Calculated properties

GGA-PBEsol run on amorphous InGaZnO4 surface with 6.9 OH groups per nm², band of the bend of OH bonded to two Zn (mixed with the twist of SiH2 bonded to two O; torsion of OH bonded to Si; the higher in wavenumber of 2 such; one mode per cell) at the reacting site after the step O-SiH2(NEt2)* + H2O → O-SiH2(OH)* + HNEt2 (earlier: SiH2(NEt2)2 binds at O-H and loses NEt2 as HNEt2), 1.2 nm² supercell (remark: not checked against measurements; one small patch, and a learned potential made the glass; the product may have lower forms) finished: infrared intensity I⊥ (per cell, field perpendicular to the surface plane) = 12 km/mol
r2SCAN on HSE06 geometries run on α-Al2O3 in R-3c, Pd on Al's site, charge 0, spin 1/2, about C1 symmetry, nucleus: O with 4 Al at 1.85 to 1.98 Å, 4.7 Å from the atom with the most spin finished: ¹⁷O quadrupole coupling constant = 2.68 MHz, Voronoi atomic spin population ρ = 0.009 electrons
LAK on r2SCAN geometries run on a-InGaO (In:Ga = 2:1), Ga atom (with a share of the trapped electrons; neighbours O at 1.85, 1.87 and 1.92 Å; nearest metal In at 2.68 Å; 1.71 Å from the defect) at an O vacancy (charge 0; the missing O was bonded to 2 In and 2 Ga; nearest metals In at 1.7 Å, Ga at 1.7 Å, In at 2.1 Å, Ga at 2.9 Å and Ga at 3.6 Å) (remark: such values missed their lab check; a learned potential made the glass; includes a lasting rearrangement of the glass; the sign means little, as η is near 1) finished: ⁷¹Ga quadrupole coupling constant (C_Q) = 14.3 MHz, asymmetry ηQ of the quadrupole coupling tensor = 0.70
r2SCAN meta-GGA run on amorphous InGaZnO_x (In/Ga/Zn molar ratio 3/2/1), O atom (bonded to 1 Ga and 2 Zn; 3.32 Å from the defect) at an O vacancy (charge 0; the missing O was bonded to 2 In, 1 Ga and 1 Zn; nearest metals Ga at 1.5 Å, In at 2.1 Å, In at 2.6 Å, Zn at 2.9 Å and Zn at 3.0 Å) (remark: not checked against measurements; a learned potential made the glass; with the core hole its sign may differ) finished: initial-state O 1s core-level binding energy shift relative to the O average in the defect-free film = -0.55 eV, defect-induced initial-state shift in the O 1s binding energy of the same atom = -0.13 eV
r2SCAN meta-GGA run on titanium carbide in Fm-3m, palladium incorporated on the titanium sublattice (remark: not checked against measurements) finished: Pd impurity formation energy, referenced to bulk Pd and bulk Ti = 5.17 eV
GGA-PBEsol run on cation-anion co-doped m-HfO2 (P21/c), La on 3.12% of cation sites, H on 1.56% of anion sites, zero external stress, random alloy modelled by one Hf31LaO63H SQS (remark: not checked against measurements) finished: smallest of the three pseudocubic lattice parameters = 5.115 Å, second-longest pseudocubic lattice parameter = 5.189 Å, length of the longest pseudocubic cell edge = 5.280 Å
harmonic transition-state theory on r2SCAN+rVV10//rev-vdW-DF2 run on reaction RuF5* + H* → RuF4* + HF* on Ru/Si-terminated CsCl-type RuSi(110) precovered with 10.3 H per nm², 0.97 nm² surface supercell (remark: the same calculation in rev-vdW-DF2 missed its lab check on clean surfaces' barriers; the layer rearranges into a higher form than its reference, and a lower one may exist; it may split as it lands; an adsorbed state may be short-lived; the barrier may be far too high, as the path may not begin at the reactant's lowest pose; the surface itself rearranges; a lower path, on which other bonds change too, may exist; may be too fast, as any rise to the separated fragments isn't counted) finished: log10 of the forward rate constant in s⁻¹ at 200 °C, per site at unit coverages = -16.4, log10 of the forward rate constant in s⁻¹ at 300 °C, per site at unit coverages = -11.4, log10 of the forward rate constant in s⁻¹ at 400 °C, per site at unit coverages = -8.0
PBEsol ΔSCF on r2SCAN+rVV10 geometries run on α-cristobalite SiO2(101) with 4.9 single silanols per nm², C atom (in C2H5Cl2HfO2; bonded to 2 H, O and C; one of 2 alike) of the adsorbed product of the step O-HfCl3* + glycol → O-HfCl2(OCH2CH2OH)* + HCl (earlier: HfCl4 binds at O-H and loses Cl as HCl), coverage 0.61 per nm² (remark: not checked against measurements; the product may have lower forms) finished: core-level C 1s binding-energy shift (relative to C bonded to 2 H, O and C in gaseous glycol, a mean over 2 such atoms) = 0.08 eV